With r2SCAN+rVV10, we obtain for RhCaP (space group Pnma) a volume of 17.2 Å³/atom.